Simulation summary

With HISS, we obtain for H interstitial near the amorphous HfO2/amorphous SiO2 interface (amorphous HfO2 layer, 3.8 Å away from interface 1, bonded to 1 oxygen when the charge is +1 and to 3 hafnium when it is -1) (remark: one site in one model; shallow levels aren't counted) a stable charge state at the VBM of amorphous HfO2 of 1 e and a q(EF = E_CBM), a-HfO2 of -1 e.

With r2SCAN, we obtain for oxygen vacancy near the a-HfO2/a-Al2O3 interface (0.3 Å deep in the a-Al2O3 layer measured from interface 2, bonded to 1 Al and 2 Hf) (remark: one site in one model; shallow levels aren't counted; the defect moves or rebonds away from this site; a lower structure may be missing) a stable charge state at the VBM of amorphous HfO2 of 2 e and a q(EF = E_CBM), a-HfO2 of 0.00 e.